A Li(Ta) center in Ta2C (tantalum hemicarbide) [P-3m1, trigonal] was studied in r2SCAN, where its magnetic moment of Li equals 0 μB, its relaxation volume equals -1.3 Å³ and its shortest Li-C distance equals 2.22 Å.